Calculated properties

[ωB97X-D3(BJ)] gaseous W(CO)5(py), name: pentacarbonyl(pyridine)tungsten: ∠(C–W–N)_max = 180 deg
[transition-state theory with Eckart tunneling on PBE0-D3(BJ)//ωB97X-D3(BJ)] gas-phase addition MoO2(acac)2 + BH3 → MoH(O)(BH2O)(acac)2, acac: acetylacetonate (remark: not checked against measurements; overstated, as the saddle lies below the reactants; may be far slower at low pressure): log10 of the high-pressure-limit rate constant (cm³ molecule⁻¹ s⁻¹) at 100 °C = -9.2, log10 of the high-pressure-limit rate constant (cm³ molecule⁻¹ s⁻¹) at 200 °C = -9.5, log10 of the high-pressure-limit rate constant (cm³ molecule⁻¹ s⁻¹) at 300 °C = -10.1, log10 of the high-pressure-limit rate constant (cm³ molecule⁻¹ s⁻¹) at 400 °C = -10.6
[r2SCAN with semicore states] amorphous Ga-Zn oxide (Ga:Zn = 1:5), O atom (bonded to 1 Ga and 2 Zn at 1.87 to 1.95 Å), defect-free, quenched sample 7 (remark: such values missed their lab check; a learned potential made the glass): ¹⁷O quadrupole coupling constant (C_Q) = 4.62 MHz
[ωB97X-D3(BJ)] the gas-phase oxidative addition Ir(EtCp)(CO) + Si2H6 → Ir(EtCp)(SiH3)2(CO): Si–Si distance of the broken bond in the product = 3.04 Å, Si–Si Mayer bond order in the product (cleaved bond) = 0.12, d(Ir–Si) of the new bond in the product = 2.35 Å, Ir Hirshfeld charge (product) = 0.04 e